Q: What does HSE06 on r²SCAN geometries give for a Zn atom (neighbours O at 1.89, 1.91, 1.99 and 2.14 Å; nearest metal Zn at 2.83 Å; 2.48 Å from the defect) at an O vacancy (charge +2; the missing O was bonded to 1 In and 2 Zn; nearest metals In at 2.2 Å, Zn at 2.4 Å, Zn at 2.5 Å, Ga at 2.7 Å and Ga at 2.8 Å) in amorphous InGaZnO4 (remark: such values missed their lab check; a learned potential made the glass)?
A: The nuclear quadrupole coupling constant C_Q of ⁶⁷Zn is 28.6 MHz and the asymmetry ηQ of the quadrupole coupling tensor is 0.27.

Task: estimate the ωB97M-V//r²SCAN+rVV10 result for the reaction Ru(C5H5)* + H2 → RuH* + CpH on amorphous Si3N4 with 4.3 NH2 and 4.3 NH per nm², carrying the product of N-H* + RuCp2 → N-Ru(C5H5)* + CpH (1.16 nm² periodic slab model) (remark: not checked against measurements; from a constrained structure, not a true saddle; its edge-sharing tetrahedra may be unusually reactive; one patch of a glass that a learned potential made; the reference surface relaxed to a lower form; the slab has a lower form; the surface rearranged as it relaxed).
Answer: activation energy from the adsorbed state 0.94 eV and ETS relative to the separated reactants 0.83 eV